## chi-WCo₃
MS-PBEl results
density of states N(E) averaged over approximately E_F ± 0.4 eV: 0.594 states/eV per atom
spin polarisation in the vicinity of the Fermi level: 7.57 %
maximum site-projected spin moment: 0.663 μB

## Fe2Co3Pt4 (C2/m), Mn substituting for Fe, 12.5% Mn
PBEsol results
density of states N(E) averaged over approximately E_F ± 0.4 eV: 1.032 states/eV per atom
spin polarisation in the vicinity of the Fermi level: -39.10 %
net spin magnetisation per cell: 49.65 μB
maximum site-projected spin moment: 3.277 μB

## KTiS₂ (R3̄m)
PBEsol results
density of states N(E) averaged over approximately E_F ± 0.4 eV: 0.576 states/eV per atom

## CuInSn₂ (P4/mmm), Sn_Cu⁰ center, 32-atom cell
HSE06 results
density of states N(E) averaged over approximately E_F ± 0.4 eV: 0.393 states/eV per atom

## Sc2IrAl (Fm-3m), neutral Ir vacancy, 32-atom cell
r²SCAN results
density of states N(E) averaged over approximately E_F ± 0.4 eV: 0.433 states/eV per atom

## K₃ZnF₆ (I4/m)
vdW-DF3-opt1 results
density of states N(E) averaged over approximately E_F ± 0.4 eV: 0.595 states/eV per atom

## L12 CrPt₃, Ge_Cr center, 1 in 8
N12 results
density of states N(E) averaged over approximately E_F ± 0.4 eV: 1.126 states/eV per atom
spin polarisation in the vicinity of the Fermi level: 54.90 %
net spin magnetisation per cell: 19.27 μB
maximum site-projected spin moment: 2.649 μB

## HfZrCN (P4mm), neutral N vacancy (next to 2 Hf and 4 Zr), 48-atom cell
HSE06 results
density of states N(E) averaged over approximately E_F ± 0.4 eV: 0.184 states/eV per atom

## Hf3TiNbN5 (R3m), neutral Hf vacancy (site 1 of 3), 40-atom cell
MS-PBEl results
density of states N(E) averaged over approximately E_F ± 0.4 eV: 0.309 states/eV per atom

## corundum-type Ti2O3 (R-3c), Cr substituting for Ti, 25% Cr
PBEsol+U results
remark: doubtful: the cells may be in different spin or electronic states, so their differences needn't come from the stated change
density of states N(E) averaged over approximately E_F ± 0.4 eV: 0.221 states/eV per atom

## MnReIr₈ (P4/m)
r²SCAN results
density of states N(E) averaged over approximately E_F ± 0.4 eV: 0.787 states/eV per atom
spin polarisation in the vicinity of the Fermi level: 1.41 %
Hill-averaged shear modulus G_H: 200.2 GPa
Young's modulus E in the Hill approximation: 499.2 GPa
maximum site-projected spin moment: 3.677 μB
ΔH_mix relative to MnIr₄ (I4/m) and ReIr₄ (I4/m): -0.580 meV/atom

## Ca₂HfPt₄Ga₃ (P4̄m2), Cᵢ⁰ center, 30-atom cell
HISS results
density of states N(E) averaged over approximately E_F ± 0.4 eV: 0.284 states/eV per atom